DFT results

TiTcCo2 (space group Fm-3m) by PBE -> magnetic moment per atom 1.04 μB per atom